## CdSiS3 (space group R-3), on the lattice of ZnSiS3
PBEsol+D3(BJ) results
calculated energy band gap: 0.88 eV

## CdMgTe₆Zn₄ (space group P3m1, #156)
HSE06 results
calculated energy band gap: 1.93 eV

## Sc3Bi2S (space group Immm)
TPSS results
calculated energy band gap: 0.00 eV

## AlInO₃ (space group P6₃/mmc, #194)
PBEsol results
calculated energy band gap: 2.26 eV